First-principles data

Q: What does PBE give for GeSi$_2$C$_2$Sn (Cm, no. 8) ((100) in-plane biaxial strain of -0.75%)?
A: The computed bandgap is 0.0 eV.